Computed values

## AlNaSi (space group #129)
PET-OMAD-S (machine-learned potential) results
enthalpy of formation: -0.09 eV/atom

## (001) AgPtO₂ surface (space group #10), 14.0 Å film
GGA-PBEsol results
surface formation energy: 0.60 J/m^2

## Hf2ZrTiSi8 (space group C222), Al substituting for Si (next to 2 Hf, 5 Si, 2 Ti and 1 Zr), 6.25% Al
GGA-PBEsol results
DOS within ~0.4 eV of EF: 0.388 states/eV per atom

## Al2NP (space group R3m), (11-20) surface, 3.5 Å film
HSE results
E_vac − E_CBM: 2.84 eV

## Ca₃BaO₄ (space group #221)
r²SCAN results
compression modulus: 99 GPa

## BaZnOS (barium zinc oxysulfide) (space group #29), (110)-oriented surface, 10.2 Å film
GAM results
remark: doubtful: it includes the strain energy of another functional's geometry
surface formation energy: 0.44 J/m^2

## AcOH (space group #216)
HSE results
volume: 16.9 Å^3/atom

## TaV2Co5 (space group I4/mmm)
HSE results
DOS within ~0.2 eV of EF: 0.533 states/eV per atom